Computed values

DFT (r2SCAN) run on cotunnite-type EuF2 finished: area-weighted mean surface energy from the Wulff construction = 0.63 J m-2, dominant facet family's share of the equilibrium crystal shape (ECS) area = 36 %, particle flatness (Wulff model) = 1.07, elongation of the equilibrium morphology = 1.02, Wulff shape sphericity Ψ = 0.95, energy of formation of a 5 nm nanocrystal = -4.012 eV per atom
DFT (r2SCAN) run on NiAg4O (R3m) finished: calculated VBM–CBM gap = 0.00 eV
DFT (r2SCAN) run on PbBi2V2MoO12 (P-4), (112) surface finished: surface formation energy = 0.40 J m-2
r²SCAN+rVV10 run on triclinic Hf7O11N2 (No. 1) finished: volume = 11.3 Å³ per atom